{"formula": "sinoite (disilicon dinitride oxide)", "case": "interstitial Si (Si(i))", "xc": "r²SCAN with HSE06 band edges", "ε(3+/2+) − Ev [eV]": 0.49, "Ec − ε(3+/2+) [eV]": 6.11, "ε(2+/1+) − Ev [eV]": 2.64, "Ec − ε(2+/1+) [eV]": 3.97, "ε(1+/0) − Ev [eV]": 3.90, "Ec − ε(1+/0) [eV]": 2.71}
{"formula": "tetragonal LaScSb (101) surface", "sg": "No. 139", "case": "La termination above Sc and, on the other side, Sb termination above Sc", "xc": "r²SCAN+rVV10", "mean specific surface energy [J m-2]": 1.20, "average isotropic surface stress (positive = tensile) [N/m]": 1.4}